Crystal & Space group & Case & Theory & Conduction band minimum below the vacuum level [eV] & experimental value \\
\hline
zinc-blende ZnO & - & (110) surface plane, 6.5 Å film & DFT (PBE) & 4.60 & ZnO (P63mc): electron affinity 4.3 eV (quoted as conduction band energy) \\
trigonal In₂AsSb & P3m1 & (11-20) surface plane, 4.4 Å film & PBE+D3(BJ) & 3.60 & - \\
SnGe & P63mc & (10-10) surface, 7.4 Å film, hydrogen-capped & rev-vdW-DF2 & 4.14 & - \\
2H-WTe₂ & - & two-dimensional crystal, 3 layers & rev-vdW-DF2 & 3.92 & - \\